| formula | symmetry | case | theory | remark | result |
|---|---|---|---|---|---|
| Ge₉C | - | thin film exposing the (010) face, thickness of about 8 Å, with substitution of the outermost Ge by Si | DFT (r2SCAN) | - | electron affinity (EA) 4.74 eV |
| MgInVCl6 | P312 | (11-20) surface, 12.6 Å film | N12-SX | doubtful: this k-mesh is coarse for a metal | ionization potential (IP) 7.02 eV |